DFT results

r2SCAN+D3(BJ) run on ZnSbI (Cmcm) finished: orientationally averaged effective hole mass (harmonic average) = 0.263 m₀
AK13 run on ordered CdGeP0.5As1.5 (C2) finished: orientationally averaged effective hole mass (harmonic average) = 0.159 m₀
mTASK run on ordered Mg2Ge0.5Sn0.5 (R-3m) finished: orientationally averaged effective hole mass (harmonic average) = 0.229 m₀
DFT-PBEsol run on TaAg3S3Se (R3m) finished: orientationally averaged effective hole mass (harmonic average) = 0.687 m₀, GH = 13.56 GPa, Young's modulus (Voigt–Reuss–Hill average) = 35.06 GPa, single-crystal elastic constant C11 = 46.76 GPa, single-crystal elastic constant C12 = 17.79 GPa